Simulation summary

a regular Si-Si bond with added NH near the interface of SiO2 on relaxed Si0.25Ge0.75(001) (0.7 Å into the Si0.25Ge0.75 from interface 2) was studied in DFT (r2SCAN) (remark: one site in one model; shallow levels aren't counted; a lower structure may be missing), where its stable charge state across the Si<sub>0.25</sub>Ge<sub>0.75</sub> band gap equals 0.00 e.